Simulation summary

* PtInSi in P4/nmm, +0.75% uniaxial strain along [110]: TM average DOS within approximately ±0.2 eV of the Fermi level 0.318 states/eV per atom
* Fe₃Co₄Ga₂ in No. 164: GGA-PBEsol average DOS within approximately ±0.2 eV of the Fermi level 0.487 states/eV per atom, spin polarisation of the electronic states near the Fermi level -23.62 %, maximum spin magnetic moment on a single atom 2.738 μ_B
* BaNi₃ in No. 166: HSE average DOS within approximately ±0.2 eV of the Fermi level 0.389 states/eV per atom, mean carrier speed at the Fermi energy 7.308 10⁵ m/s
* iron platinum in No. 166: rMS-RPBEl average DOS within approximately ±0.2 eV of the Fermi level 0.760 states/eV per atom, mean carrier speed at the Fermi energy 4.661 10⁵ m/s, spin polarisation of the electronic states near the Fermi level -53.21 %, maximum spin magnetic moment on a single atom 3.020 μ_B; vs experimental value: FePt (CuAuI type, P4/mmm): ordered moment = 2.8 μB (for Fe, 300 K, ordered, moment parallel to c, neutron diffraction)
* Hf₂TaS₅Te in No. 8: rev-vdW-DF2 average DOS within approximately ±0.2 eV of the Fermi level 0.345 states/eV per atom
* TiFe₄Ir in No. 216, uniaxial strain ε = +2.4% along [001]: rVV10 average DOS within approximately ±0.2 eV of the Fermi level 1.215 states/eV per atom, spin polarisation of the electronic states near the Fermi level -24.10 %, maximum spin magnetic moment on a single atom 1.865 μ_B, magnetocrystalline anisotropy energy (MAE, easy axis positive) -0.035 meV per atom, uniaxial magnetocrystalline anisotropy constant Ku (positive for easy axis) -0.435 MJ/m³, mL (most magnetic element) 0.095 μ_B
* Al₄BN₄Sb in No. 160: rSCAN average DOS within approximately ±0.2 eV of the Fermi level 0.098 states/eV per atom
* Y₂IrPd₃ in No. 166, at a pressure of 4 GPa: BEEF-vdW average DOS within approximately ±0.2 eV of the Fermi level 0.729 states/eV per atom